Calculated properties

compound; space group; theory; result
Rb2TeBrCl3I2; Cm; DFT (r2SCAN); "⟨dNN⟩ for Br 2.721 Å; ⟨dNN⟩ for Cl 2.557 Å"
TaGaOBr₃Cl; P1; rev-vdW-DF2; ⟨dNN⟩ for Br 2.569 Å
CsBr₂; C2/m; hybrid DFT (HSE06); ⟨dNN⟩ for Br 2.693 Å
MoBrCl₃; C2/m; r²SCAN+rVV10; "⟨dNN⟩ for Br 2.652 Å; ⟨dNN⟩ for Cl 2.313 Å"
MoBr₄; C2/m; r²SCAN+rVV10; ⟨dNN⟩ for Br 2.517 Å